DFT results

Formula & System & Method & Remark & Result \\
\hline
bare Ru(0001) & reaction C4H11OSi* → CH2* + C3H9OSi* at a full inhibitor layer of methoxytrimethylsilane (bound by SiMe3(OMe) → SiC4H11O* + ½ H2; 2.5 per nm²), 1.57 nm² cell & transition-state theory on r2SCAN+rVV10 & this method missed its lab check on layers' densities and losses; an unconfirmed saddle; faster ways of decomposing weren't searched; some of the layer's molecules broke further as it was packed; the product can fall back, so it assumes a further step that takes 1 s; the products may lie far above their lowest places; with estimated vibrations & log10 of net reaction events per site per second at 150 °C, disregarding competing reactions 7.6; log10 of net reaction events per site per second at 250 °C, disregarding competing reactions 6.1; log10 of net reaction events per site per second at 350 °C, disregarding competing reactions 5.1; log10 of net reaction events per site per second at 450 °C, disregarding competing reactions 4.4 \\
amorphous HfO2 with 6.7 OH per nm² & reaction [C6H6N]* + LaCp3 → C5H5* + [C6H6N]La(C5H5)2 (LaCp3 = tris(cyclopentadienyl)lanthanum) at a full inhibitor layer of aniline (bound by aniline + OH* → C6H6N* + H2O; 4.2 per nm²), 1.19 nm² cell, gas at 10 Pa & transition-state theory on ωB97M-V//r2SCAN+rVV10 & not checked against measurements; from a constrained structure, not a true saddle; one patch of a glass that a learned potential made; the constraint may raise the top; with estimated vibrations & log10 of net reaction events per site per second at 150 °C, disregarding competing reactions -19.1; log10 of net reaction events per site per second at 250 °C, disregarding competing reactions -15.1; log10 of net reaction events per site per second at 350 °C, disregarding competing reactions -12.5 \\
amorphous SiO2 with 4.1 OH per nm² & reaction [C6H6O3P]* + Ru(tmm)(CO)3 → [C6H6O3P]Ru(tmm)(CO)2* + CO (Ru(tmm)(CO)3 = tricarbonyl(trimethylenemethane)ruthenium) at a full inhibitor layer of phenylphosphonic acid (bound by PhPO3H2 + OH* → PC6H6O3* + H2O; 3.4 per nm²), 1.45 nm² cell, gas at 10 Pa & transition-state theory on ωB97M-V//r2SCAN+rVV10 & not checked against measurements; an unconfirmed saddle; one patch of a glass that a learned potential made; the slab has a lower form; with estimated vibrations & log10 of net reaction events per site per second at 150 °C, disregarding competing reactions -13.7; log10 of net reaction events per site per second at 250 °C, disregarding competing reactions -11.4; log10 of net reaction events per site per second at 350 °C, disregarding competing reactions -9.9 \\
(110) face of molybdenum with a half monolayer of atomic oxygen adsorbed in threefold hollow positions (2×1 periodicity) & reaction [C4H9S]* + Hf(NMe2)4 → NMe2* + [C4H9S]Hf(NMe2)3 (Hf(NMe2)4 = tetrakis(dimethylamido)hafnium) at a full inhibitor layer of butanethiol (bound by BuSH → C4H9S* + ½ H2; 5.0 per nm²), 1.82 nm² cell, gas at 10 Pa & transition-state theory on optB88-vdW//r2SCAN+rVV10 & not checked against measurements; from a constrained structure, not a true saddle; the final products' energy is unknown; with estimated vibrations & log10 of net reaction events per site per second at 150 °C, disregarding competing reactions -39.0; log10 of net reaction events per site per second at 250 °C, disregarding competing reactions -33.0; log10 of net reaction events per site per second at 350 °C, disregarding competing reactions -28.9 \\
clean Cu(111) & reaction Ru(EtCp)2 → C14H17Ru* + H* (by C-H scission; Ru(EtCp)2 = bis(ethylcyclopentadienyl)ruthenium) at a full inhibitor layer of (dimethylamino)dimethyl(octyl)silane (bound by SiMe2(nOct)(NMe2) → SiC12H28N* + ½ H2; 1.3 per nm²), 1.48 nm² cell, gas at 10 Pa & transition-state theory on optB88-vdW//r2SCAN+rVV10 & not checked against measurements; an unconfirmed saddle; assumes that the H is carried off; the inhibitors move aside, over an unknown barrier; with estimated vibrations & log10 of net reaction events per site per second at 150 °C, disregarding competing reactions -10.2; log10 of net reaction events per site per second at 250 °C, disregarding competing reactions -8.3; log10 of net reaction events per site per second at 350 °C, disregarding competing reactions -7.1 \\
clean W(110) & reaction MoCp2H2 → C10H11Mo* + H* (by C-H scission; MoCp2H2 = bis(cyclopentadienyl)dihydridomolybdenum) at a full inhibitor layer of acetylacetone (enol) (bound by Hacac → C5H7O2* + ½ H2; 2.7 per nm²), 1.48 nm² cell, gas at 10 Pa & transition-state theory on rev-vdW-DF2//r2SCAN+rVV10 & not checked against measurements; assumes that the H is carried off; the inhibitors move aside, over an unknown barrier; with estimated vibrations & log10 of net reaction events per site per second at 150 °C, disregarding competing reactions -25.3; log10 of net reaction events per site per second at 250 °C, disregarding competing reactions -20.7; log10 of net reaction events per site per second at 350 °C, disregarding competing reactions -17.5 \\
amorphous WO3 with 4.1 OH per nm² (a model of tungsten's native oxide), carrying the product of O-H* + Mo(MeCp)(CO)2(NO) → O-Mo(CO)2(NO)* + MeCpH & reaction Mo(CO)2(NO)* + H2 → Mo(CO)(NO)(H2)* + CO, 1.46 nm² cell, gas at 10 Pa & transition-state theory on r2SCAN+rVV10 & not checked against measurements; an approximate top, which may be no true saddle; includes a rearrangement of the surface; one patch of a glass that a learned potential made; the precursor's own reaction is doubtful & log10 of net reaction events per site per second at 150 °C, disregarding competing reactions -11.0; log10 of net reaction events per site per second at 250 °C, disregarding competing reactions -8.0; log10 of net reaction events per site per second at 350 °C, disregarding competing reactions -6.1; log10 of net reaction events per site per second at 450 °C, disregarding competing reactions -4.6 \\
TiN(100) (clean surface) & reaction Rh(acac)3 → Rh(acac)2* + acac* (Rh(acac)3 = tris(acetylacetonato)rhodium), 1.78 nm² cell, gas at 10 Pa & transition-state theory on optB88-vdW//r2SCAN+rVV10 & r2SCAN+rVV10 missed its lab check on sticking probabilities; a higher saddle may lie on the way; crowded by its periodic images; the adsorbed molecule has a nearly broken bond; the product can fall back, so it assumes a further step that takes 1 s & log10 of net reaction events per site per second at 150 °C, disregarding competing reactions -7.0; log10 of net reaction events per site per second at 250 °C, disregarding competing reactions -5.6; log10 of net reaction events per site per second at 350 °C, disregarding competing reactions -4.6; log10 of net reaction events per site per second at 450 °C, disregarding competing reactions -3.9 \\
clean Pt(111) & reaction Ru(tmm)(CO)3 → Ru(tmm)(CO)2* + CO* (Ru(tmm)(CO)3 = tricarbonyl(trimethylenemethane)ruthenium) at a full inhibitor layer of acetic acid (bound by AcOH → C2H3O2* + ½ H2; 7.2 per nm²), 1.67 nm² cell, gas at 10 Pa & transition-state theory on rev-vdW-DF2//r2SCAN+rVV10 & not checked against measurements; from a constrained structure, not a true saddle; the final products' energy is unknown; the inhibitors move aside, over an unknown barrier; with estimated vibrations & log10 of net reaction events per site per second at 150 °C, disregarding competing reactions -46.8; log10 of net reaction events per site per second at 250 °C, disregarding competing reactions -38.3; log10 of net reaction events per site per second at 350 °C, disregarding competing reactions -32.4 \\
clean Rh(111) & reaction [C4H9S]* + Hf(NMe2)4 → NMe2* + [C4H9S]Hf(NMe2)3 (Hf(NMe2)4 = tetrakis(dimethylamido)hafnium) at a full inhibitor layer of butanethiol (bound by BuSH → C4H9S* + ½ H2; 7.0 per nm²), less one molecule per cell,, 0.99 nm² cell, gas at 10 Pa & transition-state theory on optB88-vdW//r2SCAN+rVV10 & not checked against measurements; a surface atom is drawn up, over an unknown barrier; an inhibitor lifts off the surface, over an unknown barrier; from a constrained structure, not a true saddle; its electronic state is in doubt; r2SCAN+rVV10's magnetism here may be an artefact; the final products' energy is unknown; the reference layer relaxed to a lower form; with estimated vibrations & log10 of net reaction events per site per second at 150 °C, disregarding competing reactions -37.8; log10 of net reaction events per site per second at 250 °C, disregarding competing reactions -31.9; log10 of net reaction events per site per second at 350 °C, disregarding competing reactions -27.8 \\
wurtzite CoO(0001) with 5.7 bridging OH per nm² (a model of cobalt's native oxide) & reaction O-H* + Hf(NMe2)4 → O-Hf(NMe2)3* + HNMe2 (Hf(NMe2)4 = tetrakis(dimethylamido)hafnium) at a full inhibitor layer of bis(dimethylamino)dimethylsilane (bound by SiMe2(NMe2)2 + H* → SiC4H12N* + C2H7N; 2.8 per nm²), 1.40 nm² cell, gas at 10 Pa & transition-state theory on HSE06-D3(BJ)//r2SCAN+rVV10 & not checked against measurements; from a constrained structure, not a true saddle; the final products' energy is unknown; with estimated vibrations & log10 of net reaction events per site per second at 150 °C, disregarding competing reactions -67.5; log10 of net reaction events per site per second at 250 °C, disregarding competing reactions -55.7; log10 of net reaction events per site per second at 350 °C, disregarding competing reactions -47.6 \\
a-Ta$_{2}$O$_{5}$ with 4.7 OH nm⁻², bearing O-Ru(C$_{5}$H$_{5}$)* from O-H* + RuCp2 → O-Ru(C$_{5}$H$_{5}$)* + CpH & reaction Ru(C5H5)* + H2 → RuH(C5H5)* + H* (with that H on an atom that held the fragment), 1.27 nm² cell, gas at 10 Pa & transition-state theory on HSE06-D3(BJ)//r2SCAN+rVV10 & not checked against measurements; a bond of the adsorbed molecule is much longer than in the gas; one patch of a glass that a learned potential made; the adsorbed and transition states count from slightly different forms of the surface; the product can fall back, so it assumes a further step that takes 1 s; the slab has a lower form & log10 of net reaction events per site per second at 150 °C, disregarding competing reactions -11.0; log10 of net reaction events per site per second at 250 °C, disregarding competing reactions -10.9; log10 of net reaction events per site per second at 350 °C, disregarding competing reactions -10.8; log10 of net reaction events per site per second at 450 °C, disregarding competing reactions -10.8 \\
NH$_{2}$/NH-terminated amorphous Si$_{3}$N$_{4}$ (4.3 NH$_{2}$/nm², 4.3 NH/nm²) & reaction N-H* + Hf(NMe2)4 → N-Hf(NMe2)3* + HNMe2 (Hf(NMe2)4 = tetrakis(dimethylamido)hafnium) at a full inhibitor layer of pinacolborane (bound by HBpin + H* → BC6H12O2* + H2; 1.7 per nm²), 1.16 nm² cell, gas at 10 Pa & transition-state theory on ωB97M-V//r2SCAN+rVV10 & not checked against measurements; its edge-sharing tetrahedra may be unusually reactive; one patch of a glass that a learned potential made; the slab has a lower form; with estimated vibrations & log10 of net reaction events per site per second at 150 °C, disregarding competing reactions -12.2; log10 of net reaction events per site per second at 250 °C, disregarding competing reactions -11.5; log10 of net reaction events per site per second at 350 °C, disregarding competing reactions -11.0 \\